non-crystalline SiO$_{2}$ carrying 4.1 OH per nm² of surface, surface O atom (bonded to Si, and to Si of the adsorbate; 0.3 Å below the adsorbate-free surface's top heavy atom; one of 2 alike) beside the adsorbed product of the step O-H* + O-Si(OEt)3* → (O)2Si(OEt)2* + EtOH (earlier: Si(OEt)4 binds at O-H and loses OEt as EtOH), coverage 0.69 per nm² by PBEsol ΔSCF on r2SCAN+rVV10 geometries (remark: its lab check passed, but had no case like this; one small patch, and a learned potential made the glass; the surface is metastable, as it has a lower form; the product may have lower forms) -> O 1s XPS peak position on a binding-energy scale zeroed at the adsorbate-free surface's vacuum level and calibrated with one measured line 538.25 eV, O 1s binding energy shift relative to the substrate peak 0.09 eV
the gas-phase oxidative addition PtCl2(CO)2 + SiH2Cl2 → Pt(SiH2Cl)Cl3(CO)2 by transition-state theory with Eckart tunneling on ωB97M-V//ωB97X-D3(BJ) (remark: this method missed its lab check on rates; part of the path wasn't followed, so the barrier may be higher; may be far slower at low pressure) -> log10(k$_{∞}$/cm³ molecule⁻¹ s⁻¹) at 100 °C -41.8, log10(k$_{∞}$/cm³ molecule⁻¹ s⁻¹) at 200 °C -36.1, log10(k$_{∞}$/cm³ molecule⁻¹ s⁻¹) at 300 °C -32.4, log10(k$_{∞}$/cm³ molecule⁻¹ s⁻¹) at 400 °C -29.8
a-InGaZnO (In:Ga:Zn = 4:2:3), Zn atom (bonded to 4 O; 2.83 Å from the defect) at an O vacancy holding one H (charge +1; as H on metal; the missing O was bonded to 3 In; nearest metals In at 2.0 Å, In at 2.5 Å, Zn at 2.8 Å, In at 2.9 Å and In at 3.3 Å) by HSE06 on r2SCAN geometries (remark: such values missed their lab check; a learned potential made the glass) -> QCC C_Q for Zn-67 -20.9 MHz
wurtzite Ga0.75Sc0.25N with B on 12.5% of the cation sites, stress-free, one quasi-random Ga30Sc12B6N48 cell, single domain by PBEsol (remark: not checked against measurements) -> e33 2.12 C m⁻², e31 -0.45 C m⁻², e15 -0.19 C m⁻², thin-film piezoelectric stress constant e31,f (clamped) -1.49 C m⁻²
reaction Ti(N(CH3)2)2Cl2* + Al(N(CH3)2)2* → Al(N(CH3)2)2Cl* + Ti(N(CH3)2)2Cl* on Al-terminated γ-TiAl(110) by r2SCAN+rVV10//rev-vdW-DF2 (remark: this method puts whole depositions too far uphill; the slab's lower magnetic state isn't used) -> reaction energy at infinite separation of the adsorbed species -0.11 eV
amorphous Ta2O5 with 4.7 OH per nm², reaction C2H5O* → C2H4 + O* + H* at a full inhibitor layer of ethanol (bound by EtOH + OH* → C2H5O* + H2O; 4.7 per nm²), 1.27 nm² cell by transition-state theory on ωB97M-V//r2SCAN+rVV10 (remark: r2SCAN+rVV10 missed its lab check on layers' densities and losses; one patch of a glass that a learned potential made; the loss may only thin the layer; the slab has a lower form) -> log10 of the net rate per site in s⁻¹ at 150 °C, ignoring competing reactions -13.4, log10 of the net rate per site in s⁻¹ at 250 °C, ignoring competing reactions -8.4, log10 of the net rate per site in s⁻¹ at 350 °C, ignoring competing reactions -5.0, log10 of the net rate per site in s⁻¹ at 450 °C, ignoring competing reactions -2.5
gas-phase dissociation MoO2(acac)2⁺ → MoO(acac)2⁺ + O, acac: acetylacetonato by ωB97M-V//ωB97X-D3(BJ) (remark: not checked against measurements) -> 0 K dissociation energy 2.59 eV
cyclo[CCCHCHCHCH](ads) + O(ads) → cyclo[CCCCHCHCH](ads) + OH(ads) on Rh(211) by r2SCAN+rVV10//rev-vdW-DF2 (remark: not checked against measurements; the slab's lower magnetic state isn't used) -> reaction energy at infinite separation of the adsorbed species 0.12 eV
Σ75 (7-51)[11-2] symmetric tilt grain boundary in CsCl-type RhAl by r2SCAN + Landauer transport (remark: this method missed its lab check on pure metals' clean boundaries) -> resistance-area product 2.91 fΩ m², average electron reflection coefficient 55.1 %, ballistic Landauer conductance per unit area 0.1896 ×10¹⁵ S/m²
cobalt aluminide (CoAl) (#221), F$_{i}$ defect, under 1 bar each of HF and H2, if no compound forms by PBEsol on rescaled r2SCAN geometries (remark: not checked against measurements; run without spin, though r2SCAN would give the crystal moments) -> log₁₀ solubility of F (F/host atomic ratio) at 100 °C -58.6, log₁₀ solubility of F (F/host atomic ratio) at 400 °C -34.3, log₁₀ solubility of F (F/host atomic ratio) at 800 °C -22.9
monoclinic hafnium oxide, F$_{O}$-Al$_{Hf}$ complex, in its lowest form at each charge by r²SCAN (remark: not checked against measurements) -> V$_{rel}$ (q = 0) -2.6 Å3, dE_f/dε for biaxial strain in the (001) plane, tension positive, q = 0 135 meV/%, strain derivative of the defect formation energy under uniaxial tension along [100], charge state 0 14 meV/%
single Mg atom on freestanding monolayer h-BN with a single B vacancy whose 3 rim atoms are exchanged for O by rev-vdW-DF2 on r2SCAN+rVV10 geometries (remark: not checked against measurements) -> penetration barrier through the sheet from the landing site 2.70 eV
interstitial H$_{2}$ molecule in InGaZnO$_{4}$ (amorphous, 270 K/ps cooling), Fermi level at the conduction band minimum, against H2 gas by r²SCAN (remark: a learned potential made the glass; not checked against measurements) -> SD of ΔE$_{f}$ over void-adjacent sites (q = 0, no H$_{2}$ dissociation) 0.13 eV
the reaction MoBr* → Mo* + Br* on Si-terminated tetragonal MoSi2(112) precovered with 7.3 Si per nm², 1.24 nm² cell by r2SCAN+rVV10//rev-vdW-DF2 (remark: the same calculation in rev-vdW-DF2 missed its lab check on clean surfaces' barriers; the search may have missed a lower arrangement of the layer; only an estimate, as no saddle converged) -> forward activation barrier from the adsorbed reactant 0.30 eV, transition-state destabilisation relative to the clean surface, both energies referenced to the gas (positive = less stable) -0.70 eV
gas-phase dissociation InMe(NEt2) → In(NEt2) + CH3 by ωB97M-V//ωB97X-D3(BJ) (remark: not checked against measurements) -> dissociation energy at 0 K 0.79 eV
the gas-phase dissociation MeOCH2CH2OMe → CH3OCH2CH2 + OCH3, parent molecule: 1,2-dimethoxyethane by ωB97M-V//ωB97X-D3(BJ) (remark: not checked against measurements) -> dissociation energy at 0 K 3.53 eV
As dangling bond (backed by one As, one Ga and one In) with added OH near the interface of Al2O3 on As-terminated In0.5Ga0.5As(001), 0.9 Å into the In0.5Ga0.5As from interface 1, the upper As-terminated (001) face of In0.5Ga0.5As against Al2O3 by HISS (remark: one site in one model; the site was built around H, so may be tight; a lower structure may be missing; the passivant doesn't stay bonded at the defect; the defect moves or rebonds away from this site; not checked against measurements) -> binding energy with respect to a gas-phase OH radical, positive when bound, with charge q = -1 before and after 3.91 eV, binding energy (positive if bound) relative to a free OH radical (Fermi level at mid-gap of In0.5Ga0.5As) 3.91 eV, binding energy (positive if bound) relative to a free OH radical (Fermi level at the CBM of In0.5Ga0.5As) 4.07 eV
gaseous Lu(OH), name: hydroxolutetium by ωB97X-D3(BJ) -> Lu–O separation 1.933 angstrom
bare (001) surface of C54-TiSi$_{2}$, N atom (in C8H24N4Ta; bonded to 2 C and Ta, and to Ti of the surface; one of 2 alike) of reacted Ta(NMe2)5 (split into C8H24N4Ta (on Si and Ti) and C2H6N (on Ti)), coverage 0.64 per nm² by r2SCAN ΔSCF on r2SCAN+rVV10 geometries (remark: not checked against measurements; the thin slab distorts; the surface is metastable, as it has a lower form; other products may be lower) -> N 1s binding energy shift relative to the average over inequivalent N atoms bonded to 2 C and Ta in gas-phase Ta(NMe2)5, with the work function of the adsorbate-free surface added -0.84 eV, initial-state part of the N 1s shift (relative to N bonded to 2 C and Ta in gaseous Ta(NMe2)5, the mean over its unlike such atoms, after adding the adsorbate-free surface's work function) 1.07 eV, final-state (screening) part of the N 1s shift (relative to N bonded to 2 C and Ta in gaseous Ta(NMe2)5, the mean over its unlike such atoms, after adding the adsorbate-free surface's work function) -1.91 eV
free pair of neutral boron and cobalt atoms, lowest electronic state found, spin-unrestricted by scalar-relativistic Hartree-Fock (remark: unlike r2SCAN's) -> net unpaired electron count at an internuclear distance of 0.25 Å 2, net unpaired electron count at an internuclear distance of 0.3 Å 2, net unpaired electron count at an internuclear distance of 0.35 Å 2, net unpaired electron count at an internuclear distance of 0.7 Å 2, net unpaired electron count at an internuclear distance of 0.9 Å 2, net unpaired electron count at an internuclear distance of 1 Å 2
otherwise clean Ge(001)-2×1, reaction GeH2* → Ge* + H2(g) (elimination from an adsorbed fragment; the group's H leaves with one of its own H atoms) bridging the two atoms of one dimer (Ge and Ge), 2.56 nm² cell by HSE06-D3(BJ)//r2SCAN+rVV10 (remark: not checked against measurements; the surface rearranged as it relaxed) -> ΔE to the non-interacting products (reaction energy) 0.62 eV, E$_{rxn}$, adsorbed final state, no desorption 0.54 eV, energy needed to release the adsorbed product into the gas phase 0.08 eV
a-InGaZnO (In:Ga:Zn = 1:3:2), In atom (neighbours O at 2.10, 2.14, 2.15, 2.18 and 2.19 Å; nearest metal Ga at 3.01 Å; 2.41 Å from the defect) at an O vacancy (charge +1; the missing O was bonded to 3 In and 1 Ga; nearest metals Ga at 1.8 Å, In at 2.4 Å, In at 2.5 Å, In at 2.6 Å and Zn at 3.0 Å) by LAK on r2SCAN geometries (remark: a learned potential made the glass; this form is never the stable one in HSE06) -> spin-up minus spin-down s-electron count in the atomic PAW sphere 0.007 electrons, p component of the local spin magnetization in the PAW sphere 0.005 electrons, net spin of d character in the atom's projector augmented-wave sphere 0.003 electrons
gaseous WCl4Br, name: bromotetrachlorotungsten by ωB97M-V without VV10//ωB97X-D3(BJ) (remark: not checked against measurements) -> average static electronic dipole polarizability 19.6 Å3
gaseous Hf(NMe2)(OH), name: (dimethylamido)(hydroxo)hafnium by binary-encounter-Bethe (BEB) theory on Hartree-Fock orbitals with an ωB97M-V threshold (remark: not checked against measurements; Hartree-Fock's electronic state may differ from DFT's) -> total electron impact ionisation cross-section at 8 eV 0.865 Å², total electron impact ionisation cross-section at 10 eV 1.94 Å², total electron impact ionisation cross-section at 12 eV 2.99 Å², total electron impact ionisation cross-section at 15 eV 4.48 Å², total electron impact ionisation cross-section at 20 eV 7.32 Å², total electron impact ionisation cross-section at 30 eV 11.3 Å²